RuPtO4 in Cmmm, +1% [010] uniaxial strain by SevenNet-l3i5 (machine-learned potential) → average volume per atom 11.2 Å^3/atom
HfAl in Pmma by MACE-MPA-0 (machine-learned potential) → average volume per atom 18.5 Å^3/atom